Calculated properties

r²SCAN predicts that Sc₂AlGaO₆ [R3] (remark: doubtful: it includes the strain energy of another functional's geometry) has an enthalpy of mixing ΔH_mix from the R3̄ end members ScAlO₃ and ScGaO₃ of 1.574 meV/atom.